Computed values

Calculations on the reaction Ru(chd)(CO)3 → Ru(chd)(CO)2* + CO (Ru(chd)(CO)3 = tricarbonyl(1,3-cyclohexadiene)ruthenium) on methylated amorphous SiO2 (a model of SiOCH), with 2.8 Si-CH3 and 1.4 OH per nm² (1.45 nm² cell, gas at 10 Pa) with transition-state theory on r2SCAN+rVV10 (remark: not checked against measurements; one patch of a glass that a learned potential made; the slab may have a lower form; with estimated vibrations) yield an Arrhenius-form activation energy for release of the gaseous product from the surface at 250 °C of 0.30 eV, a log10(A_des / s⁻¹) for the gaseous product at 250 °C of 14.7 and a decadic logarithm of the rate constant for release of the gaseous product from the surface in s⁻¹ at 250 °C of 11.8.

Calculations on the reaction OH* + BuCCH → C6H9* + H2O (BuCCH = 1-hexyne) on amorphous Al₂O₃ with 7.2 OH/nm² (cell footprint 1.11 nm², gas pressure set to 10 Pa) with transition-state theory on r2SCAN+rVV10 (remark: not checked against measurements; one patch of a glass that a learned potential made; the slab has a lower form) yield an Arrhenius-form activation energy for release of the gaseous product from the surface at 250 °C of 1.07 eV, a log10(A_des / s⁻¹) for the gaseous product at 250 °C of 16.7 and a decadic logarithm of the rate constant for release of the gaseous product from the surface in s⁻¹ at 250 °C of 6.5.

Calculations on the reaction O-H* + Ru(acac)2(CO)2 → O-Ru(acac)(CO)2* + Hacac (Ru(acac)2(CO)2 = bis(acetylacetonato)dicarbonylruthenium) on β-Si₃N₄(0001) surface terminated with 6.0 OH nm⁻² and 6.0 NH nm⁻² (cell footprint 1.50 nm², gas pressure set to 10 Pa) with transition-state theory on ωB97M-V//r2SCAN+rVV10 (remark: not checked against measurements; the slab has a lower form) yield an Arrhenius-form activation energy for release of the gaseous product from the surface at 250 °C of 1.05 eV and a decadic logarithm of the rate constant for release of the gaseous product from the surface in s⁻¹ at 250 °C of 9.3.

Calculations on the reaction O-H* + HfI4 → O-HfI3* + HI at a full inhibitor layer of (dimethylamino)trimethylsilane (bound by SiMe3(NMe2) + H* → SiC3H9* + C2H7N; 2.5 per nm²), less one molecule per cell, on amorphous HfO₂ with 6.7 OH/nm² (cell footprint 1.19 nm², gas pressure set to 10 Pa) with transition-state theory on rev-vdW-DF2//r2SCAN+rVV10 (remark: not checked against measurements; one patch of a glass that a learned potential made; the rate leaves out the wait in a deeper state, so may be far too fast; with estimated vibrations) yield an Arrhenius-form activation energy for release of the gaseous product from the surface at 250 °C of 0.39 eV and a decadic logarithm of the rate constant for release of the gaseous product from the surface in s⁻¹ at 250 °C of 11.7.